DFT results

Task: estimate the r2SCAN result for an In atom (neighbours O at 2.07, 2.10, 2.15, 2.19, 2.32 and 2.39 Å; nearest metal In at 3.20 Å; 3.29 Å from the defect) at interstitial H (charge 0; as H on metal; nearest metals Zn at 1.7 Å, Zn at 1.7 Å, Ga at 2.8 Å, In at 3.1 Å and In at 3.2 Å) in a-InGaZnO4 cooled at a rate of 3 × 10¹² K/s (remark: a learned potential made the glass; the structure isn't a minimum in HSE06; this method's Ga and In couplings were 30 to 70% too small in two measured radicals; the isotropic part lacks core polarization; this form is never the stable one in HSE06).
Answer: A_iso(¹¹⁵In) -36.2 MHz, ¹¹⁵In hyperfine interaction along the principal axis of weakest coupling -34.6 MHz, middle eigenvalue of the In-115 hyperfine matrix (ordered by magnitude) -36.2 MHz and largest-magnitude principal value of the ¹¹⁵In hyperfine tensor -37.7 MHz